DFT results

Task: estimate the GGA-PBE result for NbWS4 [P2_1/c] (at 5 GPa).
Answer: volume per atom 17.4 Å³/atom

Q: What does mBJ give for Ta3NbN4O4 [Cm] (+1% biaxial strain in the (001) plane) (remark: doubtful)?
A: The direction-averaged hole mass mh (harmonic mean) is 1.435 mₑ.

Task: estimate the GGA-PBEsol result for Pb4FeRuTa2O12 [I4/mmm] (-1% uniaxial strain along [100]).
Answer: lattice constant c 16.09 Å, crystallographic density Dx 10.07 g cm⁻³, average nearest-neighbor distance ⟨dNN⟩ 2.111 Å, distance from lead to the closest atom in its first coordination shell 2.649 Å, largest Pb–ligand distance in the first coordination shell 3.013 Å and average transverse strain 0.350 %

Q: What does MACE-MPA-0 (machine-learned potential) give for CoNi3 [Cmmm] (+1% biaxial strain in the (001) plane)?
A: The strain energy per atom is 2.844 meV per atom and the mean in-plane stress (negative in compression) is 4.099 GPa.

Task: estimate the WC result for Mg3WO6 [R-3] (remark: doubtful: it includes the strain energy of another functional's geometry).
Answer: E_form -2.57 eV atom⁻¹

Q: What does PET-OMat-S+D3(BJ) (machine-learned potential) give for GaAlN2 [P3m1] (+1% uniaxial strain along [0001])?
A: The volume per atom is 11.0 Å³/atom.

Task: estimate the WC result for an isolated sheet of ZrS2 (+1.5% biaxial strain in its plane).
Answer: E_vac − E_CBM 6.08 eV

Task: estimate the r²SCAN result for Pt3PdGeSi3 [Pm].
Answer: electronic density of states near the Fermi level (within about 0.2 eV) 0.230 states/eV per atom

Task: estimate the PET-OMat-S (machine-learned potential) result for cubic WO3 (+2.4% biaxial strain in the (001) plane, other dimensions held).
Answer: strain energy per atom 30.15 meV per atom and mean in-plane stress (negative in compression) 13.10 GPa

Task: estimate the GGA-PBEsol result for NaIn3 [Pm-3m] (on the lattice of NaPb3) (remark: doubtful).
Answer: average vF 10.02 10⁵ m/s

Q: What does GGA-PBEsol give for BaGe [Cmcm] (on the lattice of BaPb)?
A: The electronic density of states near the Fermi level (within about 0.2 eV) is 0.344 states/eV per atom and the average vF is 4.282 10⁵ m/s.

Task: estimate the PBE+D3(BJ) result for BiSbSe2Te [R3m].
Answer: volume per atom 28.9 Å³/atom

Q: What does SevenNet-0 (machine-learned potential) give for Ag2CuAl [P4/mmm] (at 16 GPa)?
A: The volume per atom is 14.0 Å³/atom.

Task: estimate the GGA-PBEsol result for perovskite KTaO3.
Answer: maximum zone-centre phonon frequency ω_max of the modelled cell 919.3 cm-1

Task: estimate the GGA-PBEsol result for Ag2S [P2_1/m].
Answer: crystallographic density Dx 7.069 g cm⁻³, average nearest-neighbor distance ⟨dNN⟩ 2.416 Å, cell length a 4.180 Å, unit-cell edge length b 7.211 Å, lattice constant c 4.180 Å and β (conventional cell) 112.5 deg
As measured, Ag2S (α, monoclinic, P21/c) has a density of 7.3 g/cm³.

Task: estimate the r²SCAN result for ScAlSi [P-6m2].
Answer: volume per atom 17.8 Å³/atom

Q: What does PET-OMat-S (machine-learned potential) give for TaRe2Mo2P5 [Amm2] (at 2.5 GPa)?
A: The volume per atom is 14.5 Å³/atom.

Task: estimate the GGA-PBEsol result for kesterite Cu2ZnSnS4 (+0.5% uniaxial strain along [001]).
Answer: average transverse strain -0.197 %

Task: estimate the LDA result for YSi2 [P6/mmm] (on the lattice of YGa2).
Answer: electronic density of states near the Fermi level (within about 0.2 eV) 0.612 states/eV per atom and average vF 6.711 10⁵ m/s

Task: estimate the GGA-PBE result for ScOs2 [P63/mmc] (+1.5% uniaxial strain along [1-100], other dimensions held).
Answer: electronic density of states near the Fermi level (within about 0.4 eV) 0.945 states/eV per atom

Q: What does vdW-DF-C09 give for MgMn2O4 [Cmc21]?
A: The calculated minimum direct band gap is 0.310 eV.

Task: estimate the GGA-PBEsol result for CaAl2HfO6 [P4/mmm].
Answer: direction-averaged hole mass mh (harmonic mean) 0.802 mₑ

Q: What does rVV10 give for SnGeO2 [P4/nmm]?
A: The volume per atom is 16.9 Å³/atom.

Q: What does GGA-PBE give for GeO2 [Pna21] (remark: doubtful)?
A: The average nearest-neighbor distance ⟨dNN⟩ is 1.765 Å, the unit-cell edge length b is 7.262 Å and the mean Ge-site bond distance (CN = 4) is 1.768 Å.

Q: What does AM05 give for InGaZnO4 [R3m] (-1% uniaxial strain along [11-20])?
A: The conduction-band effective mass is 0.19 mₑ.
Measurements on unstrained InGaZnO4 (amorphous) find an electron mass of 0.34 m_e.

Task: estimate the GGA-PBE result for GaP [F-43m] (on the lattice of GaAs).
Answer: Hill-averaged Poisson ratio 0.102, polycrystalline longitudinal sound velocity 5.220 km/s, isotropic aggregate VS 3.476 km/s and θD from elastic constants 393.6 K
Experimentally, unstrained GaP (F-43m) has a Poisson's ratio of 0.31 (single crystal), a longitudinal speed of sound of 6.32 km/s (298 K), a transverse speed of sound of 3.75 km/s and a Debye temperature of 446 K (300 K).

Task: estimate the PBE+D3(BJ) result for Ga2TeSe [P3m1].
Answer: E_form -0.42 eV atom⁻¹

Task: estimate the rev-vdW-DF2 result for MgSnZn2O4 [Cm] (remark: doubtful).
Answer: direction-averaged hole mass mh (harmonic mean) 1.496 mₑ

Task: estimate the PET-OMat-S (machine-learned potential) result for GeSb2S2Te2 [Imm2].
Answer: E_form -0.07 eV atom⁻¹

Q: What does GGA-PBEsol give for SnGeO4 [F-43m]?
A: The lowest optical phonon frequency at Γ (imaginary shown as negative) is -136.4 cm-1.

Q: What does rev-vdW-DF2 give for TaNbMo3 [Cm] (-1% uniaxial strain along [010])?
A: The electronic density of states near the Fermi level (within about 0.2 eV) is 0.533 states/eV per atom, the strain energy per atom is 1.662 meV per atom and the uniaxial stress (+ tensile, − compressive) is -3.366 GPa.

Q: What does LDA give for NbWS3Se [P3m1] (remark: doubtful: it includes the strain energy of another functional's geometry)?
A: The E_form is -1.02 eV atom⁻¹.